## Cd2Hg5Te7 (R3m)
PBEsol results
a-axis lattice constant: 4.609 Å
unit-cell parameter c: 78.78 Å
D_calc: 7.290 g/cm^3
average distance from each atom to its closest neighbor: 2.818 Å

## Mg6CdZnO8 (P2/m), +1% biaxial strain in the (010) plane
r2SCAN results
a-axis lattice constant: 5.292 Å
b-axis lattice constant: 3.002 Å
unit-cell parameter c: 10.19 Å
D_calc: 4.701 g/cm^3
average distance from each atom to its closest neighbor: 2.115 Å
shortest center-to-vertex distance in the Cd coordination polyhedron: 2.285 Å

## ZnGeN2 (P3m1), +2.4% uniaxial strain along [11-20]
PBE results
a-axis lattice constant: 3.209 Å
unit-cell parameter c: 5.337 Å
D_calc: 5.701 g/cm^3
average distance from each atom to its closest neighbor: 1.893 Å
shortest center-to-vertex distance in the Ge coordination polyhedron: 1.799 Å
longest Ge bond length in the first coordination shell: 2.017 Å

## Li3MoBr6 (Fm-3m), at 15 GPa
PBEsol results
a-axis lattice constant: 9.303 Å
D_calc: 4.919 g/cm^3
average distance from each atom to its closest neighbor: 2.482 Å
average Br-site bond length (2 nearest neighbors): 2.326 Å

## Mg2GeO4 (magnesium orthogermanate) (P-3m1), (0001) biaxial strain, ε = +0.5%
PBE results
a-axis lattice constant: 6.096 Å
unit-cell parameter c: 4.984 Å
D_calc: 3.835 g/cm^3
average distance from each atom to its closest neighbor: 1.874 Å
shortest center-to-vertex distance in the Mg coordination polyhedron: 2.050 Å
longest Mg bond length in the first coordination shell: 2.244 Å
experiment: unstrained Mg2GeO4 (olivine, Pnma): density 4.04 g/cm³

## TaMo2N3 (P-6m2), +2% uniaxial strain along [0001]
PBEsol results
a-axis lattice constant: 2.840 Å
unit-cell parameter c: 17.45 Å
D_calc: 11.31 g/cm^3
average distance from each atom to its closest neighbor: 2.185 Å
shortest center-to-vertex distance in the N coordination polyhedron: 2.168 Å
longest N bond length in the first coordination shell: 2.221 Å

## EuY2S4 (I-42d)
PBE+U results
a-axis lattice constant: 8.501 Å
unit-cell parameter c: 8.468 Å

## K2BaSi4 (Ima2), +1.6% [010] uniaxial strain
PBE results
a-axis lattice constant: 9.964 Å
b-axis lattice constant: 19.51 Å
unit-cell parameter c: 8.938 Å
D_calc: 2.507 g/cm^3
average distance from each atom to its closest neighbor: 2.809 Å
shortest center-to-vertex distance in the Si coordination polyhedron: 2.404 Å

## Ti2TaMoSe8 (Pmm2), (010) biaxial strain, ε = -1.2%
rev-vdW-DF2 results
a-axis lattice constant: 3.385 Å
b-axis lattice constant: 12.80 Å
unit-cell parameter c: 5.872 Å
D_calc: 6.556 g/cm^3
average distance from each atom to its closest neighbor: 2.557 Å
shortest center-to-vertex distance in the Se coordination polyhedron: 2.550 Å

## MnFe2Co (P2/m), +2% biaxial strain in the (001) plane
PBE results
a-axis lattice constant: 2.509 Å
b-axis lattice constant: 4.081 Å
unit-cell parameter c: 4.625 Å
D_calc: 8.026 g/cm^3
average distance from each atom to its closest neighbor: 2.426 Å
shortest center-to-vertex distance in the Fe coordination polyhedron: 2.416 Å

## VPt3Se8 (P-3m1), +2% [1-100] uniaxial strain
PBE+D3(BJ) results
a-axis lattice constant: 7.518 Å
unit-cell parameter c: 4.990 Å
D_calc: 8.738 g/cm^3
average distance from each atom to its closest neighbor: 2.520 Å
shortest center-to-vertex distance in the Pt coordination polyhedron: 2.507 Å
longest Pt bond length in the first coordination shell: 2.543 Å

## Tl2Ti7Cr2O19 (C2/m)
PBE+U results
a-axis lattice constant: 12.67 Å
b-axis lattice constant: 3.839 Å
unit-cell parameter c: 16.08 Å
conventional unit-cell parameter β: 105.3 degrees